compound, space group, functional, result, lab value
ThNiSn, F-43m, "AMSET without the carriers' screening of phonons (r2SCAN's bands fitted to HSE06's, with spin-orbit coupling)", share of polar phonons in the pure crystal's scattering of holes at 600 K 90 %; ratio of the best axis's peak power factor with holes at 600 K by AMSET to the worst axis's at that doping 1.0; peak power factor with holes at 600 K by AMSET along the best axis 95.2 μW/(cm K²); conductivity with 10¹⁹ holes per cm³ at 600 K by AMSET 853 S/cm; mobility with 10¹⁹ holes per cm³ at 600 K by AMSET 312 cm²/(V s), -
γ-magnesium orthogermanate, -, r2SCAN's bands fitted to HSE06's (with spin-orbit coupling), "band gap of the bands used, in HSE06 with spin-orbit coupling 5.21 eV", -
Ag2CdGeS4, "Pmn21, no. 31", r2SCANh, theoretical least direct gap 1.74 eV; theoretical band gap with spin-orbit coupling 1.73 eV; density 4.78 g/cm³; energy above competing phases -11 meV/atom, "density = 4.8334 g/cm³ (orthorhombic, Pmn2_1, X-ray density); Ag2CdGeS4 (orthorhombic): band gap = 2.32 eV; Ag2CdGeS4 (orthorhombic, Pna2_1, Pna21): band gap = 2.32 eV"
Cu2CdSiTe2S2, Fmm2, r²SCAN, density 5.23 g/cm³; energy above competing phases 77 meV/atom; cohesive energy 3.38 eV/atom, -